The ledge along [011] on the (100) surface terminated by the Al layer of RuAl (space group Pm-3m, #221) (unreconstructed, one layer high, from the vicinal (3 -1 1) surface with terraces 6.3 Å wide, second lowest-energy edge termination in PBEsol at midway chemical potentials, whose least coordinated atom is Al with 4 neighbours, with 1 more Al atom per period than the crystal and its terraces would have, for the Ru atom with 11 neighbours within 3.09 Å) was studied in GGA-PBEsol, where its outward displacement from the bulk position normal to the vicinal surface equals 0.05 Å, its mean bond-length relaxation (d − d_bulk)/d_bulk equals -1.1 % and its centre of the occupied d band (εd − EF) equals -2.63 eV.

The step along [001] on the (110) surface of NiAl (space group Pm-3m) (unreconstructed, one layer high, from the vicinal (210) surface with terraces 6.1 Å wide, second lowest-energy edge termination in PBEsol at midway chemical potentials, whose least coordinated atom is Ni with 8 neighbours, with 0.5 fewer Al atoms per period than the crystal and its terraces would have, for the Ni atom with 11 neighbours within 2.98 Å) was studied in GGA-PBEsol, where its outward displacement from the bulk position normal to the vicinal surface equals -0.01 Å, its mean bond-length relaxation (d − d_bulk)/d_bulk equals -0.5 % and its centre of the occupied d band (εd − EF) equals -1.93 eV.

TaN(10-10) (space group P-6m2, #187) (WC-type structure, 17.8 Å slab, relaxed in the 1×1 cell, cut between atomic planes 1.70 Å apart, with N outermost on one side and Ta on the other, on the side cut with N outermost, for the Ta atom 0.60 Å below the outermost atom) was studied in r²SCAN, where its outward relaxation relative to the bulk-terminated position equals 0.06 Å, its in-plane displacement from the bulk position equals 0.00 Å, its Bader charge equals 2.08 e and its closest Ta-N contact equals 2.143 Å.

Within GGA-PBEsol, a step-edge kink (close-packed B step with triangular microfacets) on the (111) facet of Ir (space group Fm-3m, #225) (unreconstructed, from the vicinal (13 15 7) surface with kinks 9.5 Å apart and terraces 7.8 Å wide, mean over the Ir atoms with 7 neighbours within 3.25 Å) is found to have an outward displacement from the bulk position normal to the vicinal surface of -0.15 Å, a mean bond-length relaxation (d − d_bulk)/d_bulk of -2.5 % and a centre of the occupied d band (εd − EF) of -2.97 eV.

Within r²SCAN, NiSi(010) (space group Pnma, #62) (MnP-type structure, axes b < a < c, 16.7 Å slab, relaxed in the 1×1 cell, cut between atomic planes 1.67 Å apart, with Ni and Si outermost on both sides, for the Ni atom 0.08 Å below the outermost atom) is found to have an outward relaxation relative to the bulk-terminated position of -0.13 Å, an in-plane displacement from the bulk position of 0.01 Å, a Bader charge of -0.47 e and a closest Ni-Si contact of 2.222 Å.

The open [1-100] step on the (0001) surface of Ru (space group P6_3/mmc, #194) (unreconstructed, one layer high, from the vicinal (11-28) surface with terraces 5.4 Å wide, mean of two alternating steps, mean over the Ru atoms with 8 neighbours within 3.15 Å) was studied in GGA-PBEsol, where its outward displacement from the bulk position normal to the vicinal surface equals -0.11 Å, its mean bond-length relaxation (d − d_bulk)/d_bulk equals -2.1 % and its centre of the occupied d band (εd − EF) equals -2.73 eV.

Within GGA-PBEsol, the [011]-oriented step edge on the (100) face of Rh (space group Fm-3m, #225) (unreconstructed, one layer high, from the vicinal (7 -1 1) surface with terraces 9.3 Å wide, mean over the Rh atoms with 8 neighbours within 3.20 Å) is found to have an outward displacement from the bulk position normal to the vicinal surface of -0.09 Å, a mean bond-length relaxation (d − d_bulk)/d_bulk of -1.2 % and a centre of the occupied d band (εd − EF) of -2.42 eV.

The step along [3-31] on the (110) surface of MoSi2 (C11b structure, unreconstructed, one layer high, from the vicinal (4 3 -3) surface with terraces 7.9 Å wide, mean over the Mo atoms with 8 neighbours within 3.13 Å) was studied in GGA-PBEsol, where its outward displacement from the bulk position normal to the vicinal surface equals -0.10 Å, its mean bond-length relaxation (d − d_bulk)/d_bulk equals -1.3 % and its centre of the occupied d band (εd − EF) equals -2.42 eV.

Within GGA-PBEsol, the [010]-oriented step edge on the (100) face of TiN (space group Fm-3m, #225) (unreconstructed, one layer high, from the vicinal (201) surface with terraces 4.2 Å wide, for the N atom with 4 neighbours within 2.53 Å) is found to have an outward displacement from the bulk position normal to the vicinal surface of 0.02 Å and a mean bond-length relaxation (d − d_bulk)/d_bulk of -0.8 %.

The A step (close-packed, with a square microfacet) on the (111) surface of Cu (space group Fm-3m) (unreconstructed, one layer high, from the vicinal (335) surface with terraces 8.0 Å wide, mean over the Cu atoms with 9 neighbours within 3.03 Å) was studied in GGA-PBEsol, where its outward displacement from the bulk position normal to the vicinal surface equals -0.03 Å, its mean bond-length relaxation (d − d_bulk)/d_bulk equals -0.8 % and its centre of the occupied d band (εd − EF) equals -2.60 eV.

The type A step (close-packed edge, {100}-type riser) between (111) terraces of Pt (space group Fm-3m, #225) (unreconstructed, one layer high, from the vicinal (557) surface with terraces 13.6 Å wide, for the Pt atom with 10 neighbours within 3.32 Å) was studied in GGA-PBEsol, where its outward displacement from the bulk position normal to the vicinal surface equals 0.19 Å, its mean bond-length relaxation (d − d_bulk)/d_bulk equals 1.1 % and its centre of the occupied d band (εd − EF) equals -2.76 eV.

The open [11-2] step on the (111) surface of NiSi2 (fluorite structure, unreconstructed, terrace ending in a whole Si-Ni-Si layer, one layer high, from the vicinal (132) surface with terraces 7.6 Å wide, second lowest-energy edge termination in PBEsol at midway chemical potentials, whose least coordinated atom is Si with 5 neighbours, with 1 more Si atom per period than the crystal and its terraces would have, for the Si atom with 7 neighbours within 2.80 Å) was studied in GGA-PBEsol, where its outward displacement from the bulk position normal to the vicinal surface equals -0.01 Å and its mean bond-length relaxation (d − d_bulk)/d_bulk equals -0.6 %.

Within GGA-PBEsol, the open [11-2] step on the (111) surface of CoSi2 (fluorite structure, unreconstructed, terrace ending in a whole Si-Co-Si layer, one layer high, from the vicinal (153) surface with terraces 5.6 Å wide, lowest-energy edge termination in PBEsol at midway chemical potentials, whose least coordinated atom is Si with 5 neighbours, with 1 more Si atom per period than the crystal and its terraces would have, for the Si atom with 6 neighbours within 2.76 Å) is found to have an outward displacement from the bulk position normal to the vicinal surface of -0.11 Å and a mean bond-length relaxation (d − d_bulk)/d_bulk of -2.1 %.

Within GGA-PBEsol, the ledge along [0-11] characteristic of vicinal planes tilted towards (100) from the (211) face of Mo (space group Im-3m, #229) (unreconstructed, one layer high, from the vicinal (311) surface with terraces 7.2 Å wide, for the Mo atom with 8 neighbours within 3.25 Å) is found to have an outward displacement from the bulk position normal to the vicinal surface of -0.16 Å, a mean bond-length relaxation (d − d_bulk)/d_bulk of -3.2 % and a centre of the occupied d band (εd − EF) of -2.26 eV.

Si(111) (space group Fd-3m, #227) (28.3 Å slab, relaxed in the 1×1 cell, cut between atomic planes 2.36 Å apart, for the outermost Si atom) was studied in r²SCAN, where its outward relaxation relative to the bulk-terminated position equals -0.08 Å, its in-plane displacement from the bulk position equals 0.00 Å, its Bader charge equals -0.09 e, its nearest-neighbor Si-Si distance equals 2.326 Å and its local magnetic moment equals 0.26 μB.

Within GGA-PBEsol, the step along [1-10] on the (110) surface of WSi2 (C11b structure, unreconstructed, one layer high, from the vicinal (2 2 -1) surface with terraces 15.6 Å wide, third lowest-energy edge termination in PBEsol at midway chemical potentials, whose least coordinated atom is W with 5 neighbours, with 1 fewer Si atom per period than the crystal and its terraces would have, for the W atom with 9 neighbours within 3.13 Å) is found to have an outward displacement from the bulk position normal to the vicinal surface of -0.02 Å, a mean bond-length relaxation (d − d_bulk)/d_bulk of 0.0 % and a centre of the occupied d band (εd − EF) of -2.68 eV.